At the G0W0@r²SCAN, before the exciton level, monazite-type CaSeO4 shows a theoretical G0W0 band gap without excitonic effects of 7.19 eV.
According to G0W0@r²SCAN, before the exciton, K2MgSiSe4 in I-42m has a theoretical G0W0 band gap without excitonic effects of 4.52 eV.
At the G0W0@r²SCAN, before the exciton level, Ba2CaB6O12 in #148 shows a theoretical G0W0 band gap without excitonic effects of 8.17 eV.
At the G0W0@r²SCAN, before the exciton level, Li2SrH4 in #65 shows a theoretical G0W0 band gap without excitonic effects of 3.08 eV.